1. Ni₂Al₂Si in #59: r2SCAN meta-GGA unscreened Drude plasma frequency ħω_p 5.85 eV, lowest of the three principal unscreened plasma energies 4.40 eV, lowest volume plasmon energy Ep 18.64 eV, solar absorptance of an opaque sample 42 %, T_vis of a 10 nm film 40 %, width of the hyperbolic region 0.00 eV
2. MnCu7 in Fm-3m: r2SCAN meta-GGA unscreened Drude plasma frequency ħω_p 5.52 eV, lowest volume plasmon energy Ep 10.72 eV, plasmonic quality factor −ε1/ε2 at 633 nm 0.63, solar absorptance of an opaque sample 26 %, T_vis of a 10 nm film 27 %, average imaginary part of the interband relative permittivity (800–2500 nm) 49
3. Mg₅Pd₃Zn in #193: r2SCAN meta-GGA interband ε2 at 0.5 eV 136, interband ε2 at 0.75 eV 59, interband ε2 at 1 eV 27, interband ε2 at 1.25 eV 19, interband ε2 at 1.5 eV 15, interband ε2 at 2 eV 9.3
4. CsAlH₅As₃O₁₂ in #9: r2SCAN meta-GGA elastic stiffness C46 -3.4 GPa
5. Rb3LaPm2O6 in C2/m: r2SCAN meta-GGA me* at 13° from the ab-plane normal 0.63 m0, me* along b 0.65 m0, conduction-band effective mass at 13° from the a axis 0.66 m0
6. Y₅InGe₂ in #140: r2SCAN meta-GGA electron population outside the atomic regions per formula unit 0.18
7. NaLi₂NpBr₆ in #146: r2SCAN+U Np 6d electron count per atom (filled states) 1.7, Np 5f electron count per atom (filled states) 4.2, Np 5f-band center vs. VBM (occupied states) -0.35 eV, Br 4p electron count per atom (filled states) 5.5, Br 4p-band center vs. VBM (occupied states) -2.38 eV
8. CaIrInSn in #36: r2SCAN meta-GGA nearest-neighbour Ir–Sn distance 2.73 Å, nearest-neighbour Ir–In distance 2.76 Å, nearest-neighbour Ca–Ir distance 3.00 Å
9. YIrPdSi₂ in #119: r2SCAN meta-GGA Si 3p electron count per atom (filled states) 2.9, DOS-weighted average of E − EF over occupied Si 3p states -4.32 eV
10. hexagonal Fe₇C₃: r2SCAN meta-GGA bare plasma frequency ωpl 2.47 eV, RMS Fermi velocity 2.06 ×10⁵ m/s, bulk resistivity × electron mean free path 20.3 ×10⁻¹⁶ Ω m², plasma frequency along the direction where it is lowest 2.44 eV, plasma frequency along the direction where it is highest 2.53 eV, ρ0λ along the best axis 20.0 ×10⁻¹⁶ Ω m²
11. LaYAg₂As₄ in #99: r2SCAN meta-GGA ρ_calc 7.15 g/cc
12. C₃₂H₄₀N₂S₂ in #2: r2SCAN+rVV10 mh* along [11̄1] 0.62 m0, hole effective mass mh* at 26° from [100] 31 m0
13. Mn₅Fe₂ in #15: r2SCAN meta-GGA elastic stiffness C11 129 GPa, elastic stiffness C12 45.6 GPa, elastic stiffness C13 103 GPa, elastic stiffness C22 201 GPa, elastic stiffness C23 31.9 GPa, elastic stiffness C33 135 GPa
14. Na₂TlHgF₈ in #2: r2SCAN meta-GGA magnetization M 0.00 Bohr magnetons per atom
15. C15H12O2 in P21: r2SCAN+rVV10 hole effective mass perpendicular to the bc plane 4.9 m0, hole effective mass along b 7.9 m0, effective mass of holes in the c direction 34 m0
16. CaLa₂O₄ in #227: r2SCAN meta-GGA band-gap shift per unit pressure -3.3 meV/GPa, calculated volumetric deformation potential of the energy gap 0.32 eV, calculated direct band gap deformation potential ∂Eg,dir/∂ln V 0.25 eV, bulk modulus (K) 96.0 GPa